Computed values

formula, symmetry, method, result, experiment
HfO6W2, P21/c, "PET-MAD, harmonic, on a structure that the potential relaxed and DFT didn't", "lowest zone-center optical phonon frequency (MLIP, imaginary shown as negative) 32 1/cm; MLIP highest zone-center phonon frequency without the non-analytical correction 777 1/cm; lowest cell-doubling zone-boundary phonon frequency (MLIP, imaginary modes shown as negative) 15 1/cm; largest imaginary phonon frequency from a machine-learning potential (given as negative, 0 if none) 0 1/cm; maximum phonon frequency (machine-learning potential) 789 1/cm; average vibrational frequency calculated with a machine-learned force field 366 1/cm", -
Si3B4, P-1, r²SCAN, volume 13 Å³ per atom, -
Co9Si, R-3m, r²SCAN, modulus of rigidity 99 GPa; Young modulus 256 GPa, -
γ-Si3N4, Fd-3m, r²SCAN, density ρ 4.03 g/cm3; ΔE vs. competing phases 161 meV per atom; cohesive energy 5.86 eV/atom, "density = 4.03 g/cm³ (γ, spinel); Si3N4 (hexagonal): cohesive energy = 5.93 eV per atom (atomization energy from thermochemical data at 298 K)"
Ag3B3Hf2, Cmcm, r²SCAN, density ρ 11.02 g/cm3; ΔE vs. competing phases 23 meV per atom; cohesive energy 5.58 eV/atom; N(E_F) 0.19 per eV per atom, -
AlCu2S3, Cc, PBEsol+DMFT at 600 K with a fixed double counting, magnetic-ion share of the DMFT DOS at the gap edge where that share is smaller (0 if gapless or if a wide band sets the gap) 0.00 %, -
CK3NaO3SSe, P31m, r²SCAN, modulus of rigidity 13 GPa; Young modulus 32 GPa, -
Mn3In2Ga2Al2Te12, Pmm2, r2SCAN+rVV10, net magnetization 0.0 Bohr magnetons per atom, -
ZnSn2VO6, R3, r2SCAN+U, density ρ 6.44 g/cm3; ΔE vs. competing phases 122 meV per atom; N(E_F) 0.08 per eV per atom, -
BSc4, P-6m2, r²SCAN, density ρ 3.14 g/cm3; ΔE vs. competing phases 13 meV per atom; cohesive energy 4.72 eV/atom; N(E_F) 0.67 per eV per atom, -
BrHOSn, P31, r2SCAN+rVV10, net magnetization 0.0 Bohr magnetons per atom, -
Li2TaO3, P-1, r²SCAN, E_form -2.6 eV/atom, -